Simulation summary

With DFT (r2SCAN), we obtain for Th<sub>4</sub>CdGa<sub>3</sub> (Imm2) a formation energy of -0.44 eV per atom.
With Boltzmann equation in the hybrid HSE06+D3, we obtain for InSbTe<sub>3</sub> (R3m) (temperature: 300) (remark: without scattering by electrons) a mean lattice thermal conductivity at 300 K by the Boltzmann equation in HSE06 of 1.07 W/(m K), a lattice thermal conductivity in its worst direction at 300 K by the Boltzmann equation in HSE06 of 0.53 W/(m K) and a ratio of the best direction's lattice thermal conductivity to the worst's at 300 K by the Boltzmann equation in HSE06 of 2.54.
With DFT (r2SCAN), we obtain for YScSiO<sub>5</sub> (C2/c) a density of 4.04 g/cm³, an energy above competing phases of 0 meV/atom and a cohesive energy of 6.99 eV/atom.
Calculations on Sr<sub>2</sub>PBr (R-3m) with hybrid DFT (HSE06) yield a calculated least direct gap of 2.37 eV.
Calculations on LuFe<sub>4</sub>Al<sub>8</sub> (I4/mmm) with phonons alone in PBEsol, with the spins held in order, at 300 K yield a phonon-limited mean free path of electrons at 300 K of 10.4 nm and a phonon-limited resistivity at 300 K of 21.50 μΩ cm.
Calculations on Cs3VF8 (P63mc) with r²SCAN+U yield a static dielectric constant of 7.1.
Calculations on HfPdAu<sub>2</sub> (Pmmn) with DFT (r2SCAN) yield a volume of 17.2 Å³ per atom.
Calculations on RbV<sub>3</sub>O<sub>8</sub> (P2<sub>1</sub>/m) with r²SCAN+rVV10 yield a lattice thermal conductivity in its best direction at 300 K by the Boltzmann equation in r2SCAN of 2.57 W/(m K).
With Boltzmann equation in r²SCAN, we obtain for Ag<sub>2</sub>GaAlO<sub>4</sub> (P-3m1) a share of the lattice thermal conductivity that is tunnelling between modes at 300 K by the Boltzmann equation in r2SCAN of 0.96 %, a ratio of the lattice thermal conductivity in r2SCAN at 300 K in the best direction to that in the worst of 1.07, a lattice thermal conductivity in r2SCAN at 300 K in the worst direction of 26.3 W/(m K), a mean width of the phonons, as a share of their frequency, in r2SCAN at 300 K of 1.1 % and a mean lattice thermal conductivity at 300 K by the Boltzmann equation in r2SCAN of 27.59 W/(m K).
With strained cells' levels (r²SCAN, without spin-orbit coupling), we obtain for Ag<sub>2</sub>ZnIn<sub>2</sub>S<sub>5</sub> (Cm) an electrons' deformation potential of 4.5 eV.
Calculations on the defect chalcopyrite zinc aluminum telluride(100) surface with DFT (r2SCAN) yield a surface energy of 0.43 J/m².
Calculations on the Ti<sub>3</sub>Zn<sub>2</sub>Ga(151) surface (Cmmm) with DFT (r2SCAN) yield a surface energy of 1.90 J/m².
With DFT (r2SCAN), we obtain for Zr<sub>3</sub>O (R-3c) a density of 6.68 g/cm³, an energy above competing phases of -13 meV/atom, a cohesive energy of 6.50 eV/atom and a states at Fermi level of 0.34 per eV per atom.
Calculations on the Ga<sub>7</sub>AlP<sub>8</sub>(100) surface (F-43m) with DFT (r2SCAN) yield a surface energy of 1.25 J/m².
With DFT (r2SCAN), we obtain for Nb<sub>3</sub>C (Immm) a formation energy of -0.11 eV per atom.
Calculations on Cu<sub>2</sub>NiTeO<sub>6</sub> (I2<sub>1</sub>2<sub>1</sub>2<sub>1</sub>) with harmonic phonons (r²SCAN+U, with PBEsol+U's Born charges) yield a lowest optical phonon at Γ (negative if imaginary) by r2SCAN+U of 53 cm⁻¹, a highest phonon at Γ without the LO shift by r2SCAN+U of 740 cm⁻¹, a lowest phonon among the waves that double the cell (negative if imaginary) by r2SCAN+U of -10 cm⁻¹ and a top of the phonon spectrum by r2SCAN+U of 749 cm⁻¹.